compound	symmetry	system	method	remark	E_vac − E_VBM [eV]
orthorhombic MgH2OCl2	Pnma, No. 62	(001) surface plane, 11.3 Å thin film	PBEsol+D3(BJ)	-	5.12
orthorhombic NbReS2Te2	Imm2, No. 44	(110) surface plane, 5.1 Å thin film	r²SCAN	-	4.94
YFBr2	Immm	sheet, 2 layers	vdW-DF2	-	7.68
Mo2Te2SeS	-	two-dimensional crystal	GGA-PBEsol	doubtful	5.12
AsP	-	sheet	HSEsol	-	6.31
monoclinic Sc2BiSbTe6	Pm, No. 6	two-dimensional crystal, 2 layers thick	r2SCAN+D3(BJ)	doubtful	6.03
monoclinic NaTaOCl4	C2/m, No. 12	two-dimensional crystal, 2 layers thick	r2SCAN+rVV10	doubtful: the cells may differ in a second way, such as a distortion that only some of them made, so their differences needn't come from the stated change	8.28
In2AlN3	I-4m2	(100) surface, 8.4 Å film	HSE12	-	5.96
orthorhombic Al5AsSb4	Imm2, No. 44	(100) surface plane, 8.6 Å thin film	GGA-PBEsol	-	4.99
orthorhombic CaMgS2	Cmcm, No. 63	(001) surface plane, 16.4 Å thin film	HSE06	-	5.73
SbSeCl	-	two-dimensional crystal	LDA	-	6.18
HfZr2TiS8	-	two-dimensional crystal	GGA-PBEsol	-	6.18